Compound	Space group	Method	Result
BaCr4La4O15Ti	Cmmm, #65	r2SCAN+U shifted to the HSE06 gap	direct-transition absorption onset at α = 1 × 10⁴ cm⁻¹ 3.48 eV; calculated offset of the absorption onset above the band gap 0.19 eV; direct-transition absorption onset at α = 10 × 10⁴ cm⁻¹ 3.95 eV; α at 589 nm (direct transitions only) 0.00 per μm; photovoltaic efficiency limit of a 0.5 μm film from direct optical transitions 1.6 %
Ba6BiI3S2	C2/m, #12	r2SCAN+rVV10	formation energy -1.89 eV/atom
CsK3Sb2Zn	P63/mmc, #194	r2SCAN+rVV10 shifted to the HSE06 gap	n(E ⊥ c) at 589 nm 2.62; refractive index nc at 589 nm 3.80
C3H11N6O3PS2	P-1, #2	r2SCAN+rVV10	E_above_hull 54 meV/atom; cohesive energy of the solid 4.26 eV/atom; mass density 1.73 g/cc